DFT results

Formula	Case	Method	Remark	Arrhenius activation energy of the reaction from the adsorbed state at 250 °C [eV]	log10 of the forward rate constant from the adsorbed state (s⁻¹) at 250 °C	log10 of the reverse rate constant in s⁻¹ at 250 °C	Arrhenius activation energy for desorption of the gaseous product at 250 °C [eV]	log10 of the desorption rate constant of the gaseous product in s⁻¹ at 250 °C	log10 of the reaction probability at 250 °C
OH-terminated amorphous SiO2 (4.1 OH nm⁻²)	reaction Mo(CO)6 → Mo(CO)5* + CO at a full inhibitor layer of CF3COOH (bound by CF3COOH + OH* → C2O2F3* + H2O; 3.4 per nm²), less one molecule per cell,, 10 Pa gas pressure, 1.45 nm² cell	transition-state theory on ωB97M-V//r²SCAN+rVV10	not checked against measurements; one patch of a glass that a learned potential made; the slab has a lower form; with estimated vibrations	1.31	-0.4	7.4	0.12	12.4	-11.2